{"compound": "La4O2TeS3", "space_group": "Cm", "method": "HSE06", "calculated band gap [eV]": 1.66}
{"compound": "LaLuV₂O₈", "space_group": "I-4m2", "method": "r2SCAN0", "calculated band gap [eV]": 5.50}
{"compound": "AuBS₂", "space_group": "P2₁", "system": "keeping the AgBS₂ lattice", "method": "SCAN0", "calculated band gap [eV]": 2.34}
{"compound": "Ti2CoS3", "space_group": "P6322", "method": "PBEsol+SOC", "remark": "not the ground state", "calculated band gap [eV]": 0.00}
{"compound": "CuAgGa₂Se₄", "space_group": "I-4", "method": "HSE06", "calculated band gap [eV]": 1.34}
{"compound": "MgTiN₂", "space_group": "R-3m", "system": "+2% isotropic strain within the (0001) plane", "method": "HSE06", "calculated band gap [eV]": 1.44}
{"compound": "RbSrCaO₆I", "space_group": "R3", "system": "pressurized to 10 GPa", "method": "HLE16", "calculated band gap [eV]": 3.57}
{"compound": "Pb2Cd2SSe3", "space_group": "Pm", "system": "+1.2% shear strain between [001] and [010]", "method": "r2SCAN", "calculated band gap [eV]": 0.78}